{"formula": "KCdP", "sg": "Pnma", "xc": "HSE06+D3", "calculated minimum direct energy gap [eV]": 1.30, "theoretical density [g/cm^3]": 4.50}
{"formula": "Mg2TiS4", "sg": "Cmmm", "xc": "DFT-HSE06", "calculated minimum direct energy gap [eV]": 1.46, "theoretical density [g/cm^3]": 2.76}
{"formula": "NaCa2ScO4", "sg": "Cm", "xc": "DFT-HSE06", "calculated minimum direct energy gap [eV]": 5.42}
{"formula": "SrHfN2", "sg": "P63/mmc", "xc": "DFT-HSE06", "calculated minimum direct energy gap [eV]": 2.01}
{"formula": "InSn2Br4Cl", "sg": "I4/mcm", "xc": "DFT-HSE06", "calculated minimum direct energy gap [eV]": 3.24}
{"formula": "Nb3SBr7", "sg": "P3m1", "xc": "DFT-HSE06", "calculated minimum direct energy gap [eV]": 1.60}
{"formula": "Y2ONCl", "sg": "I-4m2", "xc": "r2SCAN+D4", "calculated minimum direct energy gap [eV]": 1.96}
{"formula": "Na2SnP2", "sg": "Cmc21", "xc": "DFT-HSE06", "calculated minimum direct energy gap [eV]": 0.92}